Calculations on electrons as charge carriers in copper gallium ditelluride in P3m1 with HSE06+SOC yield a highest power factor over relaxation time (300 K) of 14 ×10¹⁰ W/(m K² s), a highest power factor over relaxation time (600 K) of 47 ×10¹⁰ W/(m K² s) and a highest power factor over relaxation time (900 K) of 84 ×10¹⁰ W/(m K² s).

With r²SCAN+rVV10 shifted to the HSE06 gap, we obtain for Sc₂RbBr₆ in C2/m a refractive index at 589 nm of 1.49.

Calculations on TiF2 in Pc with r²SCAN+U+rVV10 yield a mean Bader charge (Ti) of 1.55 e and a mean Bader charge (F) of -0.78 e.

Calculations on ordered Ga₀.₅Al₀.₅Te₀.₅S₀.₅ in P3m1 with r²SCAN+rVV10 and r²SCAN yield a hole polaron mass of 0.54 m_e.